Computed values

- ZrTi2WC4 (space group C2/m): r²SCAN density of states within about 0.2 eV of the Fermi level 0.294 states/eV per atom
- tetragonal Mn4FeAl5 (space group P4/mmm, #123): PBEsol+SOC density of states within about 0.2 eV of the Fermi level 0.732 states/eV per atom, largest spin moment on one atom 2.179 μB, largest orbital moment on one atom, in size 0.036 μB
- L12 TiPd3 (space group Pm-3m, #221), -3.6% strain along [111], no Poisson relaxation: GGA-PBEsol density of states within about 0.2 eV of the Fermi level 0.509 states/eV per atom, mean Fermi velocity 2.246 10⁵ m/s, energy relative to the unstrained cell 24.86 meV/atom, uniaxial stress, positive in tension -15.81 GPa
- cubic ZrIrCo4 (space group F-43m, #216): LDA density of states within about 0.2 eV of the Fermi level 1.429 states/eV per atom, spin polarisation near the Fermi level -53.04 %, largest spin moment on one atom 1.326 μB, magnetocrystalline anisotropy (positive for an easy axis) 0.000 meV/atom, magnetocrystalline anisotropy per volume (positive for an easy axis) 0.000 MJ/m³, orbital moment of the most magnetic element 0.061 μB
- tetragonal La5Ag4Sn (space group P4/mmm, #123), shear strain of +3.38% between the [110] and [001] directions: vdW-DF3-opt2 density of states within about 0.2 eV of the Fermi level 1.070 states/eV per atom
- WRuCu (space group I4mm): r2SCAN+rVV10 density of states within about 0.2 eV of the Fermi level 0.867 states/eV per atom, mean Fermi velocity 2.281 10⁵ m/s
- rhombohedral NiTe2 (space group R-3m, #166): HSE06 density of states within about 0.2 eV of the Fermi level 0.436 states/eV per atom, mean Fermi velocity 5.504 10⁵ m/s
- WMo2Te6 (space group C2/m): rev-vdW-DF2 density of states within about 0.2 eV of the Fermi level 0.539 states/eV per atom